When Zr₃CoPtNiAl₃ in P3 is calculated with r2SCAN, the density of states within about 0.4 eV of the Fermi energy is 0.432 states/eV per atom. We ran r2SCAN on a neutral Sc interstitial in Sc5In2Al in I4/mmm (32-atom cell) and found that its density of states within about 0.4 eV of the Fermi energy is 1.024 states/eV per atom. We ran r2SCAN on neutral strontium on the barium site (14-fold site) in Ba₂Sr₂Cu in P4/mmm (30-atom cell) and found that its density of states within about 0.4 eV of the Fermi energy is 1.054 states/eV per atom. We ran r2SCAN on ZrTa₅Al₂C₄ in P3̄m1 and found that its density of states within about 0.4 eV of the Fermi energy is 0.238 states/eV per atom. When 4Ha-tantalum(IV) selenide is calculated with rVV10, the density of states within about 0.4 eV of the Fermi energy is 0.689 states/eV per atom. We ran r2SCAN on V₂CoGa in P4/mmm and found that its density of states within about 0.4 eV of the Fermi energy is 1.042 states/eV per atom. When nickel at the iron position in epsilon-Fe₃Ge (8.33% Ni) is calculated with HSE06, the density of states within about 0.4 eV of the Fermi energy is 0.334 states/eV per atom, the spin polarization near EF is -24.97 %, the net spin magnetic moment per cell is 32.27 μ_B and the highest spin moment of any atom is 3.104 μ_B. When CuIn2Bi2 in C2/c is calculated with optB88-vdW, the density of states within about 0.4 eV of the Fermi energy is 0.408 states/eV per atom.